First-principles data

When orthorhombic IrNiSi2 (100) (space group Pmn21, #31) (slab thickness = 3.5 Å) is calculated with DFT-LDA, the vacuum work function is 4.6 eV.
We ran r2SCAN+D3(BJ)-ATM on monoclinic TiSiN2O (space group P21, #4) and found that its theoretical band gap E_g is 2.9 eV.
We ran r²SCAN on monoclinic Sn2GeSiO8 (space group C2, #5) and found that its mean Ge–neighbor distance (4 nearest neighbors) is 1.755 angstrom and its mean Sn–neighbor distance (4 nearest neighbors) is 1.949 angstrom.
When a Cd_{Al} center (site 1 of 2) in orthorhombic aluminium fluoride (AlF3) (space group Cmcm, #63) (sublattice concentration 1/6) is calculated with GGA-PBE, the length of lattice vector a is 7.184 angstrom, the b is 12.42 angstrom, the c lattice constant is 7.386 angstrom, the ⟨d_NN⟩ (dopant site, 6-fold coordination) is 2.159 angstrom and the change in cell volume per atom is 5.136 %.
When an As_{Te} center (next to 4 Bi and 2 Sb) in orthorhombic BiSbTe3 (space group Immm, #71) (16.7% As doping) is calculated with GGA-PBE, the N(E) within ~0.4 eV of E_F is 0.560 states/eV per atom.
When a Fe_{Mo} center (next to 6 Si and 6 Ti) in monoclinic ZrTi3Mo4Si8 (space group C2, #5) (sublattice concentration 1/8) is calculated with r²SCAN, the N(E) within ~0.4 eV of E_F is 0.612 states/eV per atom.
When monoclinic Cd3SSeTe (010) (space group Cm, #8) (slab thickness = 4.3 Å) is calculated with HSE06@PBE, the theoretical band gap E_g is 2.8 eV.
We ran r²SCAN on a two-dimensional (2D) nanosheet of chromium silicon telluride (CrSiTe3) and found that its E_vac − E_VBM is 5.2 eV.